{"compound": "Al₃Pt₂", "space_group": "P-3m1", "system": "Nᵢ–V_{Al}, vacancy at the 1a Wyckoff position of Al", "method": "PBEsol + defect scattering theory", "remark": "not checked against measurements; only metastable, as the same atoms are lower as a pair", "direction-averaged residual resistivity per atomic percent in the dilute limit [μΩ cm per at.%]": 50.3}
{"compound": "cobalt disilicide (CoSi₂)", "space_group": "Fm-3m", "system": "additional atom of gallium, on a Co site, having kicked out the Co atom", "method": "RPBE + defect scattering theory", "remark": "not checked against measurements; less reliable, as a host atom has left its site; probably only metastable against splitting into two defects", "specific residual resistivity (dilute limit) [μΩ cm per at.%]": 15.2}
{"compound": "AlOs", "space_group": "Pm-3m", "system": "rearranged defect that replaces one Al with N", "method": "r2SCAN + defect scattering theory", "remark": "not checked against measurements; may depend on the cell's size; spin-orbit coupling would change it; probably only metastable against splitting into two defects", "specific residual resistivity (dilute limit) [μΩ cm per at.%]": 16.4}
{"compound": "titanium disilicide (TiSi₂)", "space_group": "Fddd", "system": "off-center S_Ti, axes labelled so that c > b > a", "method": "RPBE + defect scattering theory", "remark": "not checked against measurements; only metastable, as the same atoms are lower as a pair", "direction-averaged residual resistivity per atomic percent in the dilute limit [μΩ cm per at.%]": 26.9}